[DFT (PBEsol)] AlAu (P21/m), O at a vacancy of Au near Au on Al's site, replacing one 2e Al atom whose nearest neighbor is Au at 2.59 Å, cell with β = 92° (remark: not checked against measurements): formation energy relative to that of interstitial O next to a vacancy of Al, vacancy on the 2e Al site whose nearest neighbor is Au at 2.59 Å = -1.29 eV